Simulation summary

Crystal & Symmetry & System & Theory & E_surf [J/m2] \\
\hline
SrScIn & P4/nmm & (100) surface, 12.3 Å film & PBEsol & 0.9 \\
Mg3WO6 & P21/c, monoclinic & (001) surface plane, film 11.3 angstroms in thickness & PET-OMat-S+D3(BJ) (machine-learned potential) & 1.6 \\